## NbZn5Zr4(1 1 0) surface (P4/mmm, no. 123), slab thickness = 7.1 Å
r2SCAN+SOC results
density of states within about 0.2 eV of the Fermi energy: 0.947 states/eV per atom

## Pd6AuZn2 (Fmmm), (010) surface, 10.9 Å film
DFT (r2SCAN) results
density of states within about 0.2 eV of the Fermi energy: 0.543 states/eV per atom

## MoV11(0 0 1) surface (Immm, no. 71), slab thickness = 19.0 Å
hybrid DFT (HSE06) results
density of states within about 0.2 eV of the Fermi energy: 1.093 states/eV per atom

## Hf2Pt3 (I4/mmm), (001) surface, 7.3 Å film
DFT (r2SCAN) results
remark: doubtful
density of states within about 0.2 eV of the Fermi energy: 0.802 states/eV per atom

## hcp Ru (P63/mmc), (10-11) surface, 6.1 Å film
DFT (PBEsol) results
density of states within about 0.2 eV of the Fermi energy: 1.448 states/eV per atom

## Pd5Rh(1 0 0) surface (Cmmm, no. 65), slab thickness = 7.7 Å
r2SCAN+D3(BJ)-ATM results
remark: doubtful
density of states within about 0.2 eV of the Fermi energy: 1.976 states/eV per atom

## CaRhSb2 (P4/nmm, no. 129)
DFT (PBEsol) results
remark: doubtful
density of states within about 0.2 eV of the Fermi energy: 0.671 states/eV per atom

## Co2NiSi2Ti(0 1 0) surface (P2_1/m, no. 11), slab thickness = 7.3 Å
hybrid DFT (HSE06) results
density of states within about 0.2 eV of the Fermi energy: 0.389 states/eV per atom

## FeNiPd(1 0 0) surface (I4mm, no. 107), slab thickness = 6.5 Å
DFT (r2SCAN) results
density of states within about 0.2 eV of the Fermi energy: 0.790 states/eV per atom
spin polarization P close to the Fermi level: -63.06 %
max. atomic spin moment m_s: 3.229 μ_B

## S3SeTaW (Pm, no. 6), 2D sheet, 1 ML
HSE06+D3(BJ) results
density of states within about 0.2 eV of the Fermi energy: 0.274 states/eV per atom

## GeIrLaN, thin film exposing the (100) face, ca. 10 Å thick, in the ordered crystal's own setting, outermost Ir sites occupied by Co
DFT (r2SCAN) results
density of states within about 0.2 eV of the Fermi energy: 0.368 states/eV per atom
spin polarization P close to the Fermi level: -16.15 %
max. atomic spin moment m_s: 1.178 μ_B

## Ag3MgZn3, thin film exposing the (0001) face, ca. 9 Å thick, in the ordered crystal's own setting, outermost Ag sites occupied by Au
DFT (r2SCAN) results
density of states within about 0.2 eV of the Fermi energy: 0.343 states/eV per atom

## Mg4Y5Zn(1 0 1) surface (P4/mmm, no. 123), slab thickness = 10.8 Å
DFT (LDA) results
density of states within about 0.2 eV of the Fermi energy: 1.240 states/eV per atom

## CaCuY2(1 1 0) surface (P4/mmm, no. 123), slab thickness = 9.9 Å
HSEsol+SOC results
density of states within about 0.2 eV of the Fermi energy: 0.693 states/eV per atom

## ScMn2Al5 (I4/mmm)
DFT (PBEsol) results
density of states within about 0.2 eV of the Fermi energy: 0.422 states/eV per atom
spin polarization P close to the Fermi level: -18.47 %
Voigt–Reuss–Hill shear modulus: 87.35 GPa
E_Hill: 208.7 GPa
elastic stiffness coefficient c11: 214.8 GPa
elastic stiffness coefficient c12: 78.63 GPa

## Cu5In (P-62m, no. 189)
hybrid DFT (HSE06) results
density of states within about 0.2 eV of the Fermi energy: 0.226 states/eV per atom